Formula, Space group, Theory, Result
Cu2 La1 Sc1 Sn2, "P-3m1, No. 164", DFT (r2SCAN), number of 3d electrons per copper atom in filled states 9.7; band center ε_3d − E_F of occupied Cu states -3.29 eV; number of 5s electrons per tin atom in filled states 1.4; band center ε_5s − E_F of occupied Sn states -7.77 eV; number of 5p electrons per tin atom in filled states 3.3; band center ε_5p − E_F of occupied Sn states -2.53 eV
Ac1 Ru2 Si2, "I4/mmm, No. 139", DFT (r2SCAN), number of 3p electrons per silicon atom in filled states 2.6; band center ε_3p − E_F of occupied Si states -3.34 eV